First-principles data

Formula	Symmetry	Functional	g(E_F) [per eV per atom]
orthorhombic Mn3Ta2S8	No. 55	DFT-r2SCAN	0.21
V6MnFe	Pm-3	DFT-r2SCAN	0.78
tetragonal CaMgPd2	No. 123	DFT-r2SCAN	0.39
La4Ir7Ge6	Im-3m	DFT-r2SCAN	0.43
tetragonal ZrTi3Cu2	No. 99	DFT-r2SCAN	0.49
orthorhombic MgGaSi	No. 62	DFT-r2SCAN	0.26
tetragonal InGaS2	No. 140	DFT-r2SCAN	0.026
ScZrPd	Cmcm	DFT-r2SCAN	0.74
cubic Ba2FeCmO6	No. 225	r2SCAN+U	0.18
rhombohedral Fe3O2(O2)3	No. 166	r2SCAN+U	0.058
orthorhombic LuNiGa	No. 62	DFT-r2SCAN	0.55
orthorhombic Sr3Mg3Ga8	No. 71	DFT-r2SCAN	0.27
orthorhombic Ca3Mg4Ga4	No. 71	DFT-r2SCAN	0.56
CuNiSnS4	Imma	DFT-r2SCAN	0.28
monoclinic Eu3Zr(PO4)4	No. 8	DFT-r2SCAN	0.58
rhombohedral Mg4Pd5Sn4	No. 160	DFT-r2SCAN	0.40